Computed values

Task: estimate the r2SCAN + dilute-defect thermodynamics result for the Al(Hf) defect in HfAl3 (No. 139) (Al3Ti-type structure) (remark: not checked against measurements).
Answer: low-temperature effective formation energy at exact stoichiometry 2.26 eV

Task: estimate the PBEsol + dilute-defect thermodynamics result for the V(Al) defect in Mo3Al8 (No. 12) (Al sublattice 4i, first neighbor Mo, first-neighbor distance 2.55 Å, cell choice β = 101°) (remark: not checked against measurements).
Answer: low-temperature effective formation energy at exact stoichiometry 1.93 eV

Task: estimate the r2SCAN + dilute-defect thermodynamics result for the Zr(i) defect in ZrAl3 (No. 139) (tetragonal D0₂₃ phase, Pearson symbol tI16) (remark: not checked against measurements).
Answer: low-temperature effective formation energy at exact stoichiometry 3.66 eV

Q: What does r2SCAN + dilute-defect thermodynamics give for the Al(Au) defect in AlAu (No. 11) (2e Au sublattice, 1st-neighbour Al at 2.61 Å, β = 92°) (remark: not checked against measurements)?
A: The low-temperature effective formation energy at exact stoichiometry is 0.89 eV.

Task: estimate the PBEsol + dilute-defect thermodynamics result for the Ru(i) defect in RuSi (No. 221) (remark: not checked against measurements; a host atom left its site as it relaxed; may not be converged with the cell's size).
Answer: low-temperature effective formation energy at exact stoichiometry 8.54 eV

Task: estimate the RPBE + dilute-defect thermodynamics result for the Cu(Al) defect in AlCu3 (No. 59) (in the setting with a < b) (remark: not checked against measurements).
Answer: low-temperature effective formation energy at exact stoichiometry 0.33 eV

Task: estimate the RPBE + dilute-defect thermodynamics result for the Al(i) defect in AlHf (No. 63) (remark: not checked against measurements).
Answer: low-temperature effective formation energy at exact stoichiometry 3.07 eV

Task: estimate the PBEsol + dilute-defect thermodynamics result for the V(Ru) defect in Al3Ru2 (No. 139) (remark: not checked against measurements).
Answer: low-temperature effective formation energy at exact stoichiometry 2.02 eV

Task: estimate the PBEsol + dilute-defect thermodynamics result for the Al(i) defect in AlIr (No. 221) (remark: not checked against measurements; a host atom left its site as it relaxed; may not be converged with the cell's size; defects are too plentiful for the dilute model).
Answer: low-temperature effective formation energy at exact stoichiometry 8.99 eV

Q: What does PBEsol + dilute-defect thermodynamics give for the Al(i) defect in TiAl2 (No. 65) (in the setting with a < b) (remark: not checked against measurements; a host atom left its site as it relaxed)?
A: The low-temperature effective formation energy at exact stoichiometry is 3.89 eV.

Task: estimate the PBEsol + dilute-defect thermodynamics result for the Zr(i) defect in AlZr3 (No. 221) (remark: not checked against measurements; a host atom left its site as it relaxed).
Answer: low-temperature effective formation energy at exact stoichiometry 4.46 eV

Q: What does PBEsol + dilute-defect thermodynamics give for the V(Co) defect in CoSi (No. 198) (remark: not checked against measurements)?
A: The low-temperature effective formation energy at exact stoichiometry is 1.36 eV.